DFT results

At the GGA-PBEsol level, Na2Al2SeS3 [C2] shows an effective mass of electrons of 0.26 m₀.

At the LDA level, Rh$_2$CoFe$_5$ [I4/mmm] (-2.25% biaxial strain in (001), no Poisson relaxation) shows a DOS within ~0.2 eV of E$_F$ of 1.070 states/eV per atom, a spin polarisation near the Fermi level of -35.71 %, a maximum atom-resolved spin moment of 2.669 Bohr magnetons, a strain energy per atom of 19.19 meV/atom and a mean in-plane stress σ$_∥$ (positive = tensile) of -11.72 GPa.